Task: estimate the PBE+D3 result for tetragonal barium lead tin hydride (Ba2PbSnH8) [No. 99] (remark: doubtful: it includes the strain energy of another functional's geometry).
Answer: formation energy -0.15 eV per atom

Q: What does PET-OMat-S (machine-learned potential) give for trigonal intermetallic TiPd3Al2 [No. 164]?
A: The formation energy is -0.77 eV per atom.

Q: What does PET-MAD-S 1.6 (machine-learned potential) give for tetragonal gallium yttrium nitride (GaYN2) [No. 123]?
A: The formation energy is -0.86 eV per atom.

Q: What does LAK give for orthorhombic hafnium tin sulfide (HfSnS4) [No. 74] (remark: doubtful: it includes the strain energy of another functional's geometry)?
A: The formation energy is -1.12 eV per atom.

Task: estimate the DFT-PBEsol result for LiAg3 [I4/mmm].
Answer: formation energy -0.14 eV per atom

Task: estimate the PET-OMAD-S (machine-learned potential) result for rhombohedral ZnAlPS [No. 160].
Answer: formation energy -0.71 eV per atom

Q: What does PET-OMAD-S (machine-learned potential) give for BiTe3 [R3m]?
A: The formation energy is 0.02 eV per atom.

Task: estimate the PET-OMat-S (machine-learned potential) result for Zr3MoSi4 [Pm].
Answer: formation energy -0.73 eV per atom

Q: What does DFT-PBEsol give for orthorhombic NbO2F [No. 38]?
A: The formation energy is -2.82 eV per atom.

Q: What does DFT-PBE give for BaCaCr2O6 [P4/mmm] (spins ferromagnetic) (remark: doubtful: it includes the strain energy of another functional's geometry)?
A: The formation energy is -2.51 eV per atom.

Q: What does BLYP give for orthorhombic calcium hafnium oxide (Ca2HfO4) [No. 55] (remark: doubtful: it includes the strain energy of another functional's geometry)?
A: The formation energy is -3.51 eV per atom.

Q: What does DFT-PBE give for Sc3Y2N5 [Immm] (remark: doubtful: it includes the strain energy of another functional's geometry)?
A: The formation energy is -1.78 eV per atom.

Task: estimate the DFT-PBE result for Ag6STeCl2 [C2].
Answer: formation energy -0.20 eV per atom

Q: What does DFT-r2SCAN give for monoclinic AlB2N2Sb [No. 8] (remark: doubtful: it includes the strain energy of another functional's geometry)?
A: The formation energy is -0.20 eV per atom.

Task: estimate the DFT (LDA) result for trigonal NbWS3Se [No. 156] (remark: doubtful: it includes the strain energy of another functional's geometry).
Answer: formation energy -1.02 eV per atom

Q: What does DFT-r2SCAN give for rhombohedral Co3PdGeSi3 [No. 146] (remark: doubtful: it includes the strain energy of another functional's geometry)?
A: The formation energy is -0.28 eV per atom.

Q: What does revPBE give for Ti3NiSi4 [Pm] (remark: doubtful: it includes the strain energy of another functional's geometry)?
A: The formation energy is -0.50 eV per atom.

Q: What does DFT-PBE give for Cr2OTeCl2 [Pmm2] (remark: doubtful: it includes the strain energy of another functional's geometry)?
A: The formation energy is -0.94 eV per atom.

Task: estimate the MACE-MPA-0 (machine-learned potential) result for Lu2TaNbO8 [C2].
Answer: formation energy -3.38 eV per atom

Task: estimate the DFT (LDA) result for rhombohedral titanium platinum silicide (TiPtSi4) [No. 166] (remark: doubtful: it includes the strain energy of another functional's geometry).
Answer: formation energy -0.42 eV per atom

Q: What does SevenNet-0 (machine-learned potential) give for trigonal intermetallic Li6In5Sn [No. 156]?
A: The formation energy is -0.28 eV per atom.

Task: estimate the DFT-r2SCAN result for Cu3AsS4 [P-43m].
Answer: formation energy -0.03 eV per atom
Experiment gives Cu3AsS4 (enargite, Pmn21) a formation enthalpy of -179 kJ/mol, or -0.2319 eV/atom (298.15 K).

Task: estimate the RPBE result for BaPd2As2 [C2/m].
Answer: formation energy -0.76 eV per atom

Q: What does DFT-r2SCAN give for WCo3 [Pmmm] (spins ferromagnetic) (remark: doubtful: it includes the strain energy of another functional's geometry)?
A: The formation energy is 0.19 eV per atom.